Calculated properties

compound, symmetry, case, functional, remark, result
NaO3P, P-1, hydrogen in an interstitial position (H_i), r²SCAN with HSE06 band edges, -, number of unpaired electrons (q = +1) 0.00; number of unpaired electrons (q = 0) 1; number of unpaired electrons (q = -1) 0.00
RbNa2BO3, Pmmn, Ba on Rb's site, r²SCAN with HSE06 band edges, further charges may be stable, number of unpaired electrons (q = +1) 0.00; number of unpaired electrons (q = 0) 1
Zr3O3N2, Cm, "O on N's site, site 2a at 0.56 0 0.36", r²SCAN with HSE06 band edges, further charges may be stable, number of unpaired electrons (q = +1) 0.00; number of unpaired electrons (q = 0) 1
W3MoSe8, P-6m2, "W vacancy, site 1a at 0 0 0", r²SCAN+rVV10 with HSE06 band edges, further charges may be stable, number of unpaired electrons (q = +1) 1; number of unpaired electrons (q = -2) 0.00
CdHgO2, C2/m, nitrogen on the oxygen site (N_O), r²SCAN with HSE06 band edges, "The perfect crystal gains by a distortion that a defect or a carrier set off in another calculation, so it is probably unstable at 0 K, and these numbers are for the undistorted form", number of unpaired electrons (q = +1) 2; number of unpaired electrons (q = 0) 1; number of unpaired electrons (q = -1) 0.00
Ba2SrO3, Immm, Sr on Ba's site, r²SCAN with HSE06 band edges, -, number of unpaired electrons (q = +1) 1; number of unpaired electrons (q = 0) 0.00
BrGaPo, P2_1/c, magnesium on the gallium site (Mg_Ga), r²SCAN+rVV10 with HSE06 band edges, further charges may be stable, number of unpaired electrons (q = 0) 1; number of unpaired electrons (q = -1) 0.00
chalcopyrite CuGaSe2, -, manganese on the copper site (Mn_Cu), r²SCAN with HSE06 band edges, further charges may be stable, number of unpaired electrons (q = +1) 5